DFT results

Formula, Symmetry, Method, Result
TiFe2Zn, Fm-3m, r2SCAN, energy of formation -0.03 eV/atom
CuKS, "I4/mmm, No. 139", r2SCAN+rVV10, net moment 0.00 μB/atom